Calculated properties

We ran r2SCAN+rVV10 on a free-standing (001) film of 6 cation layers cut from polar orthorhombic (Pca21) Hf0.5Zr0.5O2 (polar axis c, Hf and Zr in alternate planes, with 1 × (OH⁻ added on the positive face and H⁺ added on the negative face) per 26 Å² cell) (remark: not checked against measurements) and found that its mean Bader charge of the cations in cation layer 1 from the face the polarization points toward is 2.63 e, its mean Bader charge of the cations in cation layer 2 from the face the polarization points toward is 2.67 e, its mean Bader charge of the cations in cation layer 3 from the face the polarization points toward is 2.67 e, its mean Bader charge of the cations in cation layer 4 from the face the polarization points toward is 2.67 e, its mean Bader charge of the cations in cation layer 5 from the face the polarization points toward is 2.67 e and its mean Bader charge of the cations in cation layer 6 from the face the polarization points toward is 2.62 e.

We ran LDA on TiO2 in the rutile structure with Al on 1 of the Ti sites and H on 1 of the interstitial sites in 8 formula units (lowest-energy configuration sampled, (110) thin film at -2% biaxial epitaxial strain, space group P1, axes referred to ideal rutile with a ≤ b) (remark: the same calculation in r2SCAN+rVV10 missed its lab check; the cell is polar, so this may be a frozen ferroelectric's response; r2SCAN+rVV10 missed a lab check of how strain shifts anatase's soft mode; undoped rutile TiO2 comes out much too soft) and found that its ω_soft (E ∥ a) is 151 cm-1, its polar soft-mode frequency ωSM along b is 135 cm-1, its soft phonon frequency for polarization along c is 289 cm-1, its soft-mode share of the a-axis lattice permittivity is 0.32, its b-axis soft-mode contribution normalized to the b-axis ionic dielectric constant is 0.11 and its fraction of the c-axis ionic permittivity due to the soft mode is 0.38.

When the reaction La(acac)* + F* + Sn(acac)2(g) → La(acac)2* + SnF(acac)(g) at a top La atom (originally bonded to 9 F) on (0001)-oriented LaF3 surface (surface area of 1.33 nm² per cell) is calculated with r2SCAN+rVV10 (remark: not checked against measurements; a state may be metastable), the reaction energy of the ligand's uptake is -0.12 eV.

When an extra H atom at an interstitial site in a stack of amorphous HfO2 between Ti3AlC(001) electrodes (distance 9.2 Å to the electrode's outermost atomic plane, interface 1, in the a-HfO2 layer, 7.2×10¹³ cm⁻²) is calculated with LAK (remark: one site in one model), the defect charge state q at the Fermi level of the electrode is -1 e, the ΔN_Bader of the electrode due to the defect (positive for electrons gained) is -0.13 and the Q_Bader(H) is -0.62 e.

We ran ωB97M-V//ωB97X-D3(BJ) on the gas-phase dissociative ionization e⁻ + SiEt(NMe2) → SiEt⁺ + NMe2 + 2 e⁻ (remark: not checked against measurements) and found that its 0 K thermochemical threshold energy is 10.61 eV.

We ran r2SCAN ΔSCF on r2SCAN+rVV10 geometries on an O atom (bonded to C and Si; accepting an H bond from O) of intact adsorbed (3-aminopropyl)triethoxysilane on hydroxylated monoclinic HfO2 (-111) facet with 2.3 terminal OH and 2.3 μ-OH groups per nm² (surface coverage 0.76 nm⁻²) (remark: its lab check passed, but had no case like this; partly dissociated, with a bond stretched by over 18%; a bond of the surface opens) and found that its O 1s binding energy (referenced to the vacuum level of the adsorbate-free surface, calibrated to one measured line) is 536.89 eV, its O 1s core-level shift with respect to the substrate line is 1.69 eV, its initial-state contribution to the O 1s core-level shift relative to the substrate peak is 0.49 eV and its final-state (screening) contribution to the O 1s binding energy shift from the substrate line is 1.20 eV.

When the surface reaction Ti(N(CH3)2)2Cl2(ads) + AlI3(ads) → Ti(N(CH3)2)2Cl(ads) + AlClI3(ads) on aluminum-terminated Al3Ti(110) is calculated with optB88-vdW//rev-vdW-DF2 (remark: this method puts whole depositions too far uphill; a bond is so stretched that an adsorbate may be little more than its pieces), the reaction energy E_rxn, non-interacting separate adsorbates is 0.73 eV.

We ran ωB97M-V/SMD//B3LYP-D4 on aqueous Si-O scission with HCl as the etching species (Si(OH)3-OSiH3 cluster for SiO2) (associative reaction path, 1 M etchant as a preformed complex, 3 added explicit waters) (remark: this method missed its lab check) and found that its gas-phase electronic contribution to ΔG‡ at 25 °C is -44.2 kJ/mol, its implicit solvation contribution to the free energy barrier at 25 °C is 67.5 kJ/mol, its zero-point vibrational energy (ZPVE) contribution to the Gibbs energy of activation at 25 °C is 9.2 kJ/mol, its ΔH_therm contribution to ΔG‡(25 °C) is 1.5 kJ/mol and its −TΔS‡ at 25 °C is 51.2 kJ/mol.

When N in place of O at the 180° domain wall on (110) in polar orthorhombic (Pca21) HfO2 (with the tetragonal pattern reversed and the polar layers in register, charge -1, defect at (0.25, 0.75, 0.25) of the non-polar parent's cell, 3-fold O site, one defect per 73 Å² of wall) is calculated with r2SCAN+rVV10 (remark: not checked against measurements; uncorrected for its images' field, which can attract the wall), the defect binding energy at the domain wall, where positive values favour binding is -0.002 eV and the absolute energy difference between the two domains is 0.001 eV.

When a vacancy of O in cubic Sc2O3 (space group Ia-3) (in its lowest form at each charge) is calculated with DD-r2SCAN (remark: not checked against measurements), the relaxation volume in charge state +1 with the Fermi level at the valence band maximum is 0.6 Å3 and the V_rel (q = +1, EF = CBM) is 1.9 Å3.

When the reaction [C4H9S]* + MoCl5 → Cl* + [C4H9S]MoCl4* at a full inhibitor layer of butanethiol (bound by BuSH → C4H9S* + ½ H2; 5.6 per nm²) on bare TiN(100) (1.78 nm² cell, gas at 10 Pa) is calculated with transition-state theory on r2SCAN+rVV10 (remark: not checked against measurements; from a constrained structure, not a true saddle; in the adsorbed product the ligand only bridges to the surface; other bonds change too; the adsorbed precursor is ionized, so this holds only at about one per cell; the product can fall back, so it assumes a further step that takes 1 s; the reference layer relaxed to a lower form; the top may be a constrained point on the way into the layer; with estimated vibrations), the log10 of the site-normalised net rate (s⁻¹) at 250 °C, parallel reactions not considered is -16.3, the log10 of the site-normalised net rate (s⁻¹) at 400 °C, parallel reactions not considered is -16.0 and the log10 of the site-normalised net rate (s⁻¹) at 550 °C, parallel reactions not considered is -15.8.

We ran r2SCAN+rVV10 on zinc blende AlN doped with 16.7% Cr on the cation sites (cell and ions relaxed to zero stress, single Al40Cr8N48 SQS cell) and found that its effective CN of Al is 4.0, its average bond length of Al is 1.891 angstrom, its effective CN of Cr is 4.0, its average bond length of Cr is 1.944 angstrom, its effective CN of N is 4.0 and its average bond length of N is 1.898 angstrom.

We ran DD-PBE0 on HSE06 geometries on a substitutional Tc impurity (TcSi) in Si (charge 0, spin 1/2, about D2d symmetry, nucleus: Si with 4 Si at 2.35 to 2.36 Å, 3.86 Å from the atom with the most spin, mean of 4 alike) (remark: the isotropic part lacks core polarization) and found that its ²⁹Si Fermi contact term is -26.7 MHz and its ²⁹Si dipolar hyperfine coupling T (A∥ = a_iso + 2T) is -3.26 MHz.

When the reaction Hf* + 4 F* + Sn(acac)2(g) → Hf vacancy + HfF3(acac)(g) + SnF(acac)(g) at a top Hf atom (originally bonded to 6 F) on (100)-oriented HfF4 surface (surface area of 1.52 nm² per cell) is calculated with RPBE//r2SCAN+rVV10 (remark: r2SCAN+rVV10 missed its lab check on which materials etch), the ΔE_rxn per atom removed (overall reaction) is 0.29 eV.

When a P interstitial (P_i) in 3R-MoS2 (space group No. 160) is calculated with DD-RSH-CAM, the closest phosphorus–sulfur distance, charge state 0 is 1.91 angstrom and the closest phosphorus–sulfur distance, charge state -1 is 1.88 angstrom.

We ran RPBE on rescaled r2SCAN geometries on one additional N atom incorporated in an amorphous WSi2 matrix (in one cell, at the highest saddle of the easiest endless path, with nearby atoms Si 1.75, Si 1.77, W 1.98 Å away, without zero-point energy) (remark: not checked against measurements; for H in metallic glasses such barriers are mostly above the measured ones; a learned potential made the glass) and found that its permeation activation energy (per atom, referenced to gas-phase N2) is 1.75 eV and its diffusion barrier is 2.11 eV.

We ran HSE06 on r2SCAN+rVV10 geometries on the 180° domain boundary on (10-10) in wurtzite ZnO (IDB* boundary on {10-10}, -3% equibiaxial strain ⊥ c) (remark: not checked against measurements) and found that its domain wall energy is 168.6 mJ/m² and its DW migration barrier (whole wall, one step) is 337.0 mJ/m².

We ran transition-state theory on optB88-vdW//r2SCAN+rVV10 on the reaction Mo(PhEt)2 → C16H19Mo* + H* (by C-H scission; Mo(PhEt)2 = bis(ethylbenzene)molybdenum) at a full inhibitor layer of (dimethylamino)trimethylsilane (bound by SiMe3(NMe2) → SiC5H14N* + ½ H2; 2.0 per nm²), less one molecule per cell, on clean (110) facet of W (1.48 nm² supercell, gas pressure 10 Pa) (remark: not checked against measurements; with estimated vibrations) and found that its Arrhenius Ea of the reaction from the adsorbed state at 250 °C is 0.11 eV, its common logarithm of the forward reaction rate coefficient (per second, from the adsorbed state) at 250 °C is 12.0 and its log10 of the reverse rate constant in s⁻¹ at 250 °C is 4.6.

When 4H-SiC (P63mc) with Sb on 0.781% of the Si sites (3.8×10²⁰ cm⁻³) (periodic array of neutral dopants, site beside 4 C (hexagonal), at the undoped r2SCAN lattice, site symmetry 3m, no spin-orbit coupling) is calculated with LAK on r2SCAN geometries (remark: not checked against measurements; another form is close in energy, and other methods may prefer it), the number of conduction electrons per impurity atom is 1.

When a perovskite SrTiO3 supercell of 4 formula units with 1 Ti replaced by Y and another 1 by Nb (lowest-energy configuration found, zero stress, space group P1, pseudocubic axes with a ≤ b ≤ c) is calculated with PBEsol on r2SCAN+rVV10 geometries (remark: not checked against measurements), the mean O Born charge Z* parallel to a is -2.76 e, the average Born effective charge of O along the b axis is -2.77 e and the average Born effective charge of O along the c axis is -2.80 e.

We ran ωB97M-V/C-PCM//B3LYP-D4 on the aqueous cleavage of the Si-H bond of Si(OH)-H on an edge of a ten-atom cage cut from silicon and capped with H, as on a (100) face (a cluster model of silicon) by HF (3 further explicit waters, etchant at 1 mol/L, associative path) (remark: this method missed its lab check) and found that its Gibbs free energy of activation ΔG‡ at 25 °C for the greatest climb from the reactants or any previously reached minimum is 72.4 kJ/mol and its log10 of the pseudo-first-order Eyring rate constant per bond in s⁻¹ at 25 °C and 1 mol/L etchant is 0.1.

When the reaction Rh(CH3CH(CH2)CH3)* → Rh* + CH3CH(CH2)CH3* on Al/Rh-terminated RhAl(110) is calculated with RPBE//rev-vdW-DF2 (remark: this method puts whole depositions too far uphill), the reaction energy E_rxn, non-interacting separate adsorbates is 0.51 eV.

When one He atom on free-standing monolayer 1T-HfS2 with one S vacancy in the upper face is calculated with RPBE-D3(0) on r2SCAN+rVV10 geometries (remark: r2SCAN+rVV10 missed its lab check on the few such cases measured; partly strain, at r2SCAN+rVV10's lattice constant), the relative energy of the membrane-crossing TS (free gas + sheet = 0) is 2.34 eV and the barrier to pass through the sheet from its physisorption well on the upper side is 2.38 eV.

We ran transition-state theory on rev-vdW-DF2//r2SCAN+rVV10 on the reaction [C4H9S]* + Hf(OiPr)4 → OiPr* + [C4H9S]Hf(OiPr)3 (Hf(OiPr)4 = tetraisopropoxohafnium) at a full inhibitor layer of butanethiol (bound by BuSH → C4H9S* + ½ H2; 5.7 per nm²), less one molecule per cell, on clean (0001) facet of Ru (1.57 nm² supercell, gas pressure 10 Pa) (remark: not checked against measurements; a structure isn't fully relaxed; from a constrained structure, not a true saddle; with estimated vibrations) and found that its common logarithm of the forward reaction rate coefficient (per second, from the adsorbed state) at 250 °C is -39.7.